Q: What does HSE06 give for the (001) surface of Cu2ZnSiTe2Se2 (space group C2) (ending in half a plane of Zn over Te, from the bulk band edges)?
A: The electron affinity χ is 4.1 eV.

Task: estimate the HSE06 result for the (201̄) surface plane of C₈H₁₀K₄O₁₃ (space group #5) (outermost layer H, subsurface O, from the bulk band edges).
Answer: electron affinity χ -0.5 eV

Task: estimate the r²SCAN+rVV10 result for the (010) surface plane of K₃OCl (space group #62) (outermost layer K, subsurface O, from the bulk band edges).
Answer: electron affinity χ 1.0 eV

Task: estimate the r2SCAN result for the (221) surface of BiMg2O2(PO4) (space group Cmcm) (ending in O over O, from the bulk band edges).
Answer: electron affinity χ 3.0 eV